First-principles data

r2SCAN+rVV10//rev-vdW-DF2 gives the reaction Ru(CO)3* → Ru(CO)2* + CO* on Ru(10-11) (remark: this method puts whole depositions too far uphill; a ligand is bound by another atom than usual) a reaction energy E$_{rxn}$, non-interacting separate adsorbates of -0.81 eV. RPBE//r2SCAN+rVV10 gives the etch step *MoCl3 + *Cl → MoCl4(g) (the Mo is an adatom, and takes Cl from the terrace) on Mo(110) with 5.4 Cl per nm² on its terrace (1.12 nm² cell) (remark: not checked against measurements) a reaction energy, final state the adsorbed product in its most stable form found of -0.80 eV. r2SCAN+rVV10 predicts that the reaction BuSH → SBu* + H* (by S-H scission, opening one of the surface's Si-O bonds; BuSH = butanethiol) on methylated amorphous SiO$_2$ with 2.8 Si-CH$_3$/nm² and 1.4 OH/nm² (model of SiOCH) (1.45 nm² periodic slab model) (remark: not checked against measurements; one patch of a glass that a learned potential made; the slab may have a lower form) has a reaction energy with the products still adsorbed, referenced to the separated reactants of -0.40 eV. rev-vdW-DF2 predicts that the reaction Rh(acac)(cod)* → Rh(cyclo[CCH2CH2CHCHCH2CH2CH])(acac)* + H* on Rh(211) (acac: acetylacetonate, cod: 1,5-cyclooctadiene) (remark: this method puts whole depositions too far uphill) has a reaction energy E$_{rxn}$, non-interacting separate adsorbates of -1.00 eV.